DFT results

At the r2SCAN level, the (001) surface of Ta2Mn (I4/mmm) (no spin) shows an E_vac − E_F of 4.39 eV.
At the r2SCAN level, a neutral vacant nitrogen site (Va_{N}) in InMn7N2 (P4/mmm) shows a total magnetic moment difference (cell with one vacancy minus perfect cell) of 1.32 μ_B.
At the r2SCAN level, Ga4In2O9 (C2/m) shows a volumetric mass density of 6.17 g/cm^3, a ΔE vs. competing phases of 9 meV per atom and an atomization energy per atom of 4.78 eV atom⁻¹.
According to r2SCAN, TlSc2C (P63/mmc) has an enthalpy of formation of -0.64 eV atom⁻¹.